We ran phonons alone in r²SCAN, at 300 K on trigonal ZrNb$_{2}$C$_{3}$ (P$\bar{3}$m1) and found that its mean free path of electrons at 300 K in r2SCAN is 4.3 nm.